r2SCAN+rVV10 run on RbCaBr₃ in Pnma finished: average on-site harmonic force constant for rubidium = 25 N/m, average on-site harmonic force constant for calcium = 85 N/m, average on-site harmonic force constant for bromine = 44 N/m